Computed values

When intact adsorbed SiHCl3 on amorphous Al$_{2}$O$_{3}$ with 7.2 F atoms/nm² (coverage 0.90 × 10¹⁴ cm⁻²) is calculated with r2SCAN on r2SCAN+rVV10 geometries (remark: one small patch, and a learned potential made the glass; the surface is metastable, as it has a lower form; at best metastable, as a reacted form is lower), the shift of the vacuum level by the adsorbate (relative to the adsorbate-free surface) is -0.53 eV.